Simulation summary

Formula  Space group  System  Method  Remark  ω_max(Γ) [cm^-1]  measured
antiperovskite InSc₃N  -  uniaxial strain ∥ [111]: -2%  PBEsol  without LO-TO splitting  501  -
ZrO₂  Pca2₁, #29  +3.6% [001]/[010] shear strain  r2SCAN  without LO-TO splitting  725  unstrained ZrO2 (monoclinic, P21/c): highest zone-centre phonon = 757 cm⁻¹ (highest Raman-active mode, Raman spectroscopy)
Sn₆STe₅  P3̄m1, #164  external pressure of 2 GPa  r2SCAN  without LO-TO splitting  190  -
Mg₂Hg₂STe₂Se  Amm2, #38  lattice fixed to that of Cd₂Mg₂STe₂Se  r2SCAN  without LO-TO splitting  319  -
Pb₃Sn₂SeTe₄  R3m, #160  -  rVV10  without LO-TO splitting  126  -
L12 Pt₃Cr  -  +2.25% (110) biaxial strain, out-of-plane dimension fixed  PET-OMat-S (machine-learned potential)  without LO-TO splitting  181  -
H₃BOF₄  P1̄, #2  -  r2SCAN+D3(BJ)  without LO-TO splitting  3278  -
CrB-type YGe  -  +1.2% [010]/[100] shear strain  HSE06  without LO-TO splitting  212  -
B19 PdTi  -  +1.12% [001]/[100] shear strain  SevenNet-l3i5 (machine-learned potential)  without LO-TO splitting  197  -
Ca2Ti2SnSiO10  C2  -  PBEsol  without LO-TO splitting  910  -
GaCu₂Zr  Fm3̄m, #225  -2.25% [111] uniaxial strain, lateral dimensions fixed  r2SCAN  without LO-TO splitting  227  -
FeB-type ZrGe  -  -  PET-MAD-S 1.6 (machine-learned potential)  without LO-TO splitting  237  -
B3AlPSb3  R3m  -  r2SCAN  without LO-TO splitting  600  -
Cu₂MgSrAs₂  P3̄m1, #164  -  PBEsol  without LO-TO splitting  258  -
AlGa₃N₄  P4̄3m, #215  +1.6% biaxial strain parallel to (001)  r2SCAN  without LO-TO splitting  701  -
Ir3PtSi4  P4/mmm  -  PBEsol  without LO-TO splitting  436  -